Computed values

tetragonal In1 Sc3 Zn2 in P4/mmm by r²SCAN -> density of states within about 0.2 eV of the Fermi level 0.678 states/eV per atom, Drude plasma energy (mean over directions) 3.236 eV, Drude plasma energy (in the basal plane) 3.664 eV, Drude plasma energy (along c) 2.135 eV, resistivity times mean free path, ρλ (mean over directions) 17.98 10⁻¹⁶ Ω m², resistivity times mean free path, ρλ (in the basal plane) 14.98 10⁻¹⁶ Ω m²
tetragonal Ga1 V1 Zn2 in P4/mmm by DFT-LDA -> density of states within about 0.2 eV of the Fermi level 0.314 states/eV per atom, mean Fermi velocity 4.616 10⁵ m/s
monoclinic Al1 Cd4 In1 Si2 Sr2 in C2, on the lattice of Sr2Zn4AlInSi2 by GGA-PBEsol -> density of states within about 0.2 eV of the Fermi level 0.215 states/eV per atom
MgNbRh2 in P4/mmm by HSE -> density of states within about 0.2 eV of the Fermi level 0.693 states/eV per atom, mean Fermi velocity 4.187 10⁵ m/s
cubic Ga1 Ru3 in Fm3̄m by r2SCAN+SOC -> density of states within about 0.2 eV of the Fermi level 0.920 states/eV per atom, largest spin moment on one atom 1.670 μB, largest orbital moment on one atom, in size 0.060 μB
InSnSb in P63mc, +1.2% uniaxial strain along [0001] by r²SCAN -> density of states within about 0.2 eV of the Fermi level 0.384 states/eV per atom, energy relative to the unstrained cell 0.644 meV/atom, uniaxial stress, positive in tension 0.472 GPa
monoclinic As2 Sn2 Te5 in Cm by HSE (remark: doubtful) -> density of states within about 0.2 eV of the Fermi level 0.141 states/eV per atom
SrMgZn2 in R3m by optPBE-vdW -> density of states within about 0.2 eV of the Fermi level 0.596 states/eV per atom, mean Fermi velocity 5.692 10⁵ m/s
tetragonal N3 Ti2 W2 in I4/mmm by DFT-LDA -> density of states within about 0.2 eV of the Fermi level 0.345 states/eV per atom
ZrNi2Cu in I-4m2 by r²SCAN -> density of states within about 0.2 eV of the Fermi level 0.281 states/eV per atom, mean Fermi velocity 5.693 10⁵ m/s, Drude plasma energy (mean over directions) 4.392 eV, Drude plasma energy (in the basal plane) 4.922 eV, Drude plasma energy (along c) 3.070 eV, resistivity times mean free path, ρλ (mean over directions) 15.50 10⁻¹⁶ Ω m²
HfZrCN in Pmn21, on the lattice of HfMoCN by BEEF-vdW -> density of states within about 0.2 eV of the Fermi level 0.253 states/eV per atom
TiCu2Al in P63/mmc by HSE -> density of states within about 0.2 eV of the Fermi level 0.278 states/eV per atom
rhombohedral Al3 Hf2 W1 in R3̄m by mBEEF -> density of states within about 0.2 eV of the Fermi level 0.620 states/eV per atom
hexagonal B2 Ir3 Sr1 in P6/mmm by r²SCAN -> density of states within about 0.2 eV of the Fermi level 0.158 states/eV per atom, Drude plasma energy (mean over directions) 4.032 eV, Drude plasma energy (in the basal plane) 4.096 eV, Drude plasma energy (along c) 3.902 eV, resistivity times mean free path, ρλ (mean over directions) 22.76 10⁻¹⁶ Ω m², resistivity times mean free path, ρλ (in the basal plane) 22.50 10⁻¹⁶ Ω m²
tetragonal Pd2 Si4 Ti1 V1 in P4/mmm by GGA-PBEsol -> density of states within about 0.2 eV of the Fermi level 0.598 states/eV per atom, shear modulus (Hill average) 26.48 GPa, Young's modulus (Hill average) 75.58 GPa, elastic constant C11 186.4 GPa, elastic constant C12 163.4 GPa, elastic constant C13 164.4 GPa
tetragonal Ni1 Sc3 Zn2 in P4/mmm by r2SCAN+rVV10 -> density of states within about 0.2 eV of the Fermi level 0.677 states/eV per atom
monoclinic Au1 Pd4 Sn1 in C2/m, -0.75% uniaxial strain along [001] by GGA-PBEsol -> density of states within about 0.2 eV of the Fermi level 0.427 states/eV per atom, energy relative to the unstrained cell 0.373 meV/atom, uniaxial stress, positive in tension -1.027 GPa
orthorhombic Ag1 Pt3 in Pmmm, on the lattice of RhPt3 by r2SCAN-L -> density of states within about 0.2 eV of the Fermi level 1.281 states/eV per atom, mean Fermi velocity 2.889 10⁵ m/s
tetragonal Cr1 V5 in P4/mmm, on the lattice of Ta5Cr by WC (remark: doubtful) -> density of states within about 0.2 eV of the Fermi level 1.873 states/eV per atom, spin polarisation near the Fermi level -21.94 %, largest spin moment on one atom 2.587 μB
InGa2N2As in P3m1, at 5 GPa by HSE -> density of states within about 0.2 eV of the Fermi level 0.067 states/eV per atom
CuO in P42/mmc, +3% biaxial strain in the (100) plane by r2SCAN+rVV10 -> density of states within about 0.2 eV of the Fermi level 0.565 states/eV per atom, mean Fermi velocity 2.893 10⁵ m/s, energy relative to the unstrained cell 18.19 meV/atom, mean in-plane stress, positive in tension 9.386 GPa
hexagonal Si1 Ti1 Zr1 in P6̄2m by r²SCAN -> density of states within about 0.2 eV of the Fermi level 0.580 states/eV per atom
rhombohedral Co3 Ru1 Sc2 in R3̄m by WC -> density of states within about 0.2 eV of the Fermi level 1.159 states/eV per atom, spin polarisation near the Fermi level -30.06 %, largest spin moment on one atom 0.810 μB
cubic GaO (gallium monoxide) in F4̄3m by GGA-PBEsol -> density of states within about 0.2 eV of the Fermi level 0.364 states/eV per atom, mean Fermi velocity 6.178 10⁵ m/s, energy relative to the Immm structure 514.3 meV/atom